a-SiO2 functionalized with OH at 4.1 groups/nm², S atom (in a molecule with no bond to the surface; bonded to H and C; accepting an H bond from O) of intact adsorbed EtSH, at a coverage of 0.69/nm² | r2SCAN ΔSCF on r2SCAN+rVV10 geometries (remark: its lab check passed, but had no case like this; one small patch, and a learned potential made the glass; the surface is metastable, as it has a lower form) | core-level S 2p3/2 binding energy (from the vacuum level of the adsorbate-free surface, calibrated to one measured line) 169.09 eV
bare Mo(110), reaction Mo(C6H6)2 → C12H11Mo* + H* (by C-H scission) at a full inhibitor layer of aniline (bound by aniline → C6H6N* + ½ H2; 2.6 per nm²), less one molecule per cell,, 1.54 nm² cell | rev-vdW-DF2//r2SCAN+rVV10 (remark: not checked against measurements) | activation barrier (from the adsorbed state) 0.41 eV
wurtzite AlN with Mg on 12.5% of the cation sites and Zr on 12.5% of the cation sites, with the dopants filling adjacent basal planes in turn, stress-free, Al36Mg6Zr6N48 cell | HSE06 (remark: the same calculation in r2SCAN+rVV10 missed its lab check) | electromechanical coupling kt² 6.1 %
electron-induced heterolytic cleavage of gas-phase TiF into the Ti cation and the F anion | CCSD(T)//ωB97X-D3(BJ) (remark: not checked against measurements) | thermochemical threshold energy at 0 K 9.44 eV
interstitially incorporated Mo in amorphous Pd80Si20, seeded in the largest open-volume sites and relaxed, site-averaged | RPBE on r2SCAN geometries (remark: the same calculation in r2SCAN missed its lab check; a learned potential made the glass; the electronic state varies in some hops; single hops understate the barrier to diffusion) | barrier of the easiest single hop 0.92 eV
Cu5K2Te5 in Cmcm, No. 63, r2SCAN-optimized geometry with lattice parameters a < b < c | HSE06 (remark: without dispersion, so weakly bound layers or chains may lie too far apart) | ballistic conductance per area (across the (001) plane) 0.0503 ×10¹⁵ S/m² | ballistic conductance per area (across the (100) plane) 0.275 ×10¹⁵ S/m² | ballistic conductance per area (across the (010) plane) 0.0135 ×10¹⁵ S/m² | ballistic conductance per area (across the (110) plane) 0.267 ×10¹⁵ S/m² | ballistic conductance per area (across the (101) plane) 0.269 ×10¹⁵ S/m² | ballistic conductance per area (across the (011) plane) 0.0356 ×10¹⁵ S/m²
diamond cubic Si in Fd-3m, interstitial H, net spin 0 μB at charge +1 and 1 μB at charge 0 | DD-r2SCAN (remark: one charge is never the lowest (negative U); from an extrapolated curve; such barriers missed their lab check, and real ones can be far lower) | classical capture barrier from the configuration-coordinate curves (electron capture at charge +1) 0.47 eV
N dopant at the coincidence-matched Ru(0001)–Ti(0001) heterointerface, 1 solute per 1.01 nm², 16:13 surface unit cell match, twist angle 13.9°, Ti strain 2.2% and 2.2% | GGA-PBEsol (remark: not checked against measurements; an idealized interface, with no sites tried inside the Ti) | segregation energy from an interstitial site in bulk Ru (negative if bound) (most stable site) -3.72 eV
bare Ru(0001) surface, reaction [C5H9O2]* + Ru(tmm)(CO)3 → [C5H9O2]Ru(tmm)(CO)2* + CO (Ru(tmm)(CO)3 = tricarbonyl(trimethylenemethane)ruthenium) at a full inhibitor layer of pivalic acid (bound by tBuCOOH → C5H9O2* + ½ H2; 3.8 per nm²), A = 1.57 nm², P = 10 Pa | transition-state theory on r2SCAN+rVV10 (remark: not checked against measurements; from a constrained structure, not a true saddle; with estimated vibrations) | log10 of the prefactor of the reaction from the adsorbed state in s⁻¹ (250 °C) 12.5 | log10 of the rate constant of the reaction from the adsorbed state in s⁻¹ (250 °C) -21.1
Zr2Si in I4/mcm, No. 140, native Si interstitial (Si(i)) | PBEsol + defect scattering theory (remark: not checked against measurements) | residual resistivity in the dilute limit (averaged over directions) 37.2 μΩ cm per at.%
AlN in P6_3mc, No. 186, Si replacing Al at the I1 fault, (0001) plane,, in the q = +1 charge state | r²SCAN (remark: not checked against measurements) | segregation energy (on the site nearest the fault plane, negative if bound, from the side of the polar fault on which the guest's energy is lower) 0.066 eV | segregation energy (on the lowest site near the fault, negative if bound, from the side of the polar fault on which the guest's energy is lower) 0.005 eV
gas-phase dissociation SnH2(NCMe)⁺ → SnH(NCMe)⁺ + H, NCMe: acetonitrile | ωB97M-V//ωB97X-D3(BJ) (remark: not checked against measurements) | dissociation energy at 0 K 1.52 eV
NH2/NH-terminated amorphous Si3N4 (4.3 NH2/nm², 4.3 NH/nm²), reaction [C2F3O2]* + Ru(EtCp)2 → EtCp* + [C2F3O2]Ru(EtCp) (Ru(EtCp)2 = bis(ethylcyclopentadienyl)ruthenium) at a full inhibitor layer of CF3COOH (bound by CF3COOH + NH2* → C2O2F3* + NH3; 3.4 per nm²), A = 1.16 nm², P = 10 Pa | transition-state theory on optB88-vdW//r2SCAN+rVV10 (remark: not checked against measurements; a structure isn't fully relaxed; from a constrained structure, not a true saddle; its edge-sharing tetrahedra may be unusually reactive; one patch of a glass that a learned potential made; other bonds change too; the slab has a lower form; with estimated vibrations) | log10 of the rate constant of the reaction from the adsorbed state in s⁻¹ (250 °C) -40.7
gaseous FeBr2(CO), name: dibromo(carbonyl)iron | r2SCAN-D4//ωB97X-D3(BJ) (remark: not checked against measurements) | vertical ionization energy 8.99 eV | adiabatic ionization energy 8.84 eV | adiabatic electron affinity 2.93 eV | anion vertical detachment energy 3.15 eV
gaseous GaMeEt, name: ethyl(methyl)gallium | ωB97M-V//ωB97X-D3(BJ) | Ga 4p share of the extra electron's orbital in the relaxed anion 36 % | Ga 4s share of the extra electron's orbital in the relaxed anion 28 % | C 2p share of the extra electron's orbital in the relaxed anion 17 % | H 1s share of the extra electron's orbital in the relaxed anion 6 % | C 2s share of the extra electron's orbital in the relaxed anion 4 % | share of the extra electron's orbital in the relaxed anion that lies outside the free atoms' occupied shells 8 %
Rh2Si in Pnma, No. 62, relaxed using the r2SCAN functional, b the shortest axis and c the longest | r2SCAN with spin–orbit coupling | ballistic conductance per area (across the (111) plane) 0.488 ×10¹⁵ S/m²